DFT results

1. Nb2Pd3Pt3 (C222): r²SCAN+rVV10 (remark: doubtful: it includes the strain energy of another functional's geometry) energy of mixing from NbPd3 and NbPt3 in the I4/mmm structure -17.57 meV/atom